First-principles data

Q: What does PBEsol give for the RP-type layered perovskite Sr2ZrO4 (Pbca, epitaxial (001) film, biaxial strain -2%, axes a ≤ b referred to the ideal Ruddlesden-Popper cell) (remark: the same calculation in PBEsol on the r2SCAN+rVV10 structure missed its lab check)?
A: The ion-clamped dielectric constant in the a direction is 4.23, the bb component of the electronic dielectric tensor is 4.23 and the clamped-ion dielectric constant in the c direction is 4.18.

Q: What does PBEsol give for the perovskite phase of SrTiO3 (I4cm phase, (001) film, biaxial strain of -3%, a ≤ b in pseudocubic notation) (remark: the same calculation in PBEsol on the r2SCAN+rVV10 structure missed its lab check)?
A: The ion-clamped dielectric constant in the a direction is 6.17, the bb component of the electronic dielectric tensor is 6.17 and the clamped-ion dielectric constant in the c direction is 5.51.

Q: What does LDA give for perovskite SrTiO3 with 4 Ca for Sr in 8 formula units (one quasi-random cell, (001) film at +2% biaxial strain, space group Pm, pseudocubic axes a ≤ b) (remark: the same calculation in PBEsol on the r2SCAN+rVV10 structure missed its lab check; for one orientation of the dopants)?
A: The ion-clamped dielectric constant in the a direction is 5.46, the bb component of the electronic dielectric tensor is 5.76 and the clamped-ion dielectric constant in the c direction is 5.99.

Q: What does PBEsol give for Ba-substituted perovskite SrTiO3 (3 Ba on Sr sites per 4 formula units) (lowest arrangement found, (001) film at -1% biaxial strain, space group Pm, pseudocubic axes a ≤ b) (remark: the same calculation in PBEsol on the r2SCAN+rVV10 structure missed its lab check; functionals give different space groups; for one orientation of the dopants)?
A: The ion-clamped dielectric constant in the a direction is 6.33, the bb component of the electronic dielectric tensor is 6.33 and the clamped-ion dielectric constant in the c direction is 5.74.

Task: estimate the LDA result for Ge-substituted perovskite SrTiO3 (1 Ge on Ti sites per 4 formula units) (SG P4/m, σ_ij = 0, pseudocubic a ≤ b ≤ c) (remark: the same calculation in PBEsol on the r2SCAN+rVV10 structure missed its lab check).
Answer: ion-clamped dielectric constant in the a direction 5.72, bb component of the electronic dielectric tensor 5.72 and clamped-ion dielectric constant in the c direction 5.71

Task: estimate the LDA result for a superlattice of alternating (111) layers of perovskite SrTiO3 and LaAlO3 (alternating 1 and 1 cation layers, zero stress, space group I-4, pseudocubic axes with a ≤ b ≤ c) (remark: the same calculation in PBEsol on the r2SCAN+rVV10 structure missed its lab check).
Answer: ion-clamped dielectric constant in the a direction 5.18, bb component of the electronic dielectric tensor 5.18 and clamped-ion dielectric constant in the c direction 5.28

Q: What does PBEsol give for the 8-formula-unit anatase TiO2 cell containing 1 Ba_Ti and 1 oxygen vacancy (V_O) (lowest-energy configuration found, zero stress, space group P1, axes of the ideal anatase cell with a ≤ b) (remark: the same calculation in PBEsol on the r2SCAN+rVV10 structure missed its lab check; the anatase cell is probably only metastable; the anatase cell is partly reconstructed; functionals give different space groups)?
A: The ion-clamped dielectric constant in the a direction is 6.12, the bb component of the electronic dielectric tensor is 5.19 and the clamped-ion dielectric constant in the c direction is 5.35.

Q: What does LDA give for (Ba + F)-doped rutile TiO2 (16-f.u. cell, 1 Ti replaced with Ba, 2 O replaced with F) (energetically most favorable arrangement found, stress-free (P1), referred to the ideal rutile cell with a ≤ b) (remark: the same calculation in PBEsol on the r2SCAN+rVV10 structure missed its lab check; the rutile cell is partly reconstructed; the rutile cell can't hold a distortion that may lower it)?
A: The ion-clamped dielectric constant in the a direction is 6.60, the bb component of the electronic dielectric tensor is 6.57 and the clamped-ion dielectric constant in the c direction is 7.61.